DFT results

formula & space group & system & method & remark & result \\
\hline
BeIn2SiN4 & I-42m & - & GGA-PBEsol & - & effective mass of electrons 0.19 m_e \\
Ag-Cu compound AgCu & P6$_{3}$/mmc & - & r²SCAN & - & volume 16.5 Å^3/atom \\
Hf-V-W compound HfV$_{5}$W$_{2}$ & I4/mmm & - & HSE & - & density of states within about 0.2 eV of the Fermi energy 1.141 states/eV per atom \\
BaSrBi2S5 & Cm & +2.4% shear strain between [100] and [010] & AM05 & - & computed electronic band gap 1.41 eV \\
Mn2FePb & F-43m & - & GGA-PBEsol & not the ground state & lowest zone-center optical phonon frequency (negative if imaginary) 153.2 cm^-1 \\
Rh-Cu-Al compound RhCu$_{2}$Al$_{4}$ & R$\bar{3}$m & - & GGA-PBEsol & - & C$_{33}$ 248.0 GPa; C$_{44}$ 40.87 GPa; ν (Hill average) 0.340; longitudinal wave velocity of the polycrystalline aggregate 5.812 km/s; v$_{t}$ (polycrystal) 2.864 km/s; Debye temperature from elastic constants 395.4 K \\
ZrPtAg2 & Cmcm & - & HSE & doubtful: it includes the strain energy of another functional's geometry & formation energy -0.41 eV per atom \\
BiSbIn2O6 & Pmn21 & - & MACE-MPA-0 (machine-learned potential) & - & Hill shear modulus 48.81 GPa; Hill-averaged Young's modulus 128.5 GPa; maximum zone-centre phonon frequency ω$_{max}$ of the modelled cell 535.9 cm^-1; enthalpy of mixing ΔH$_{mix}$ from the Pnma end members BiInO$_{3}$ and SbInO$_{3}$ 2.778 meV per atom; ν (Hill average) 0.316; longitudinal wave velocity of the polycrystalline aggregate 4.843 km/s \\